Calculated properties

PBEsol run on N at the coincidence interface of Rh(111) with TiN(001), one solute atom per 1.00 nm², matched at 16:11 surface cells, rotated by 4.3°, TiN strained by 2.4% and -0.8% (remark: not checked against measurements; an idealized interface, with no sites tried inside the TiN) finished: segregation energy at the most stable site, relative to an interstitial site in bulk Rh (negative = favorable segregation) = -1.10 eV